DFT results

According to PET-MAD-S 1.6 (machine-learned potential), Sc8TeSe7 (space group C2/m) has an E_f of -1.76 eV atom⁻¹.
According to PBEsol+SOC, a neutral Al-on-Co antisite in CoAl11 (space group P-3m1) (48-atom cell) (remark: doubtful) has a net spin magnetisation per cell of 0.807 μ_B.